{"formula": "formation of SiH₂CH₃* and H* from SiH₃CH₃* on the Co/Si-terminated CoSi(100) slab with Cl preadsorbed at an areal density of 8.5 nm⁻²", "case": "A = 1.17 nm²", "xc": "harmonic transition-state theory on rev-vdW-DF2", "remark": "this method missed its lab check on clean surfaces' barriers; the surface itself rearranges; the layer rearranges into a higher form than its reference, and a lower one may exist", "log10 of the reverse rate coefficient in s⁻¹ per surface site at 300 °C, for unit coverages of the reacting species": 7.7}
{"formula": "the reaction BH2OC(CH3)(CHC(CH3)(O))* → acac* + BH2* on Rh(100)", "case": "acac: acetylacetonate", "xc": "harmonic transition-state theory on rev-vdW-DF2", "remark": "this method missed its lab check on barriers; further bonds break past the saddle", "log10 of the reverse rate coefficient in s⁻¹ per surface site at 300 °C, for unit coverages of the reacting species": 0.8, "common logarithm of the reaction probability per molecule striking the surface from the gas at 300 °C": 0.0}
{"formula": "the reaction Al(CH3)3Cl* → Al(CH3)2Cl* + CH3* on Al-terminated NiAl(100)", "xc": "harmonic transition-state theory on r2SCAN+rVV10//rev-vdW-DF2", "remark": "the same calculation in rev-vdW-DF2 missed its lab check on barriers", "log10 of the reverse rate coefficient in s⁻¹ per surface site at 300 °C, for unit coverages of the reacting species": 4.5}
{"formula": "bond-breaking step that turns adsorbed SiI₂ into adsorbed SiI plus iodine adatom on Co/Si-terminated CoSi₂(110)", "xc": "harmonic transition-state theory on optB88-vdW//rev-vdW-DF2", "remark": "the same calculation in rev-vdW-DF2 missed its lab check on barriers", "log10 of the reverse rate coefficient in s⁻¹ per surface site at 300 °C, for unit coverages of the reacting species": 6.6, "common logarithm of the reaction probability per molecule striking the surface from the gas at 300 °C": 0.0}